Calculated properties

Calculations on Cu-site Ag (Ag$_{\mathrm{Cu}}$) in Cu$_{2}$PdSc$_{8}$ (C2/m) (25% Ag) with r²SCAN yield a lattice constant a of 16.03 Å, a lattice constant b of 4.772 Å, a lattice constant c of 6.368 Å, a mean distance from the doped site to its 9 nearest neighbours of 2.925 Å and a change in volume per atom of 1.619 %.